Computed values

| Compound | Symmetry | Theory | Remark | Electron band mass [m₀] |
|---|---|---|---|---|
| SnCd2GeP4 | I-4 | r2SCAN | - | 0.09 |
| Rb2InScS4 | P-3m1 | r2SCAN | - | 0.96 |
| CdRbP | P4/nmm | PBEsol | - | 0.10 |
| FeLaSr2O6 | Fm-3m | EV93 | not the ground state | 1.14 |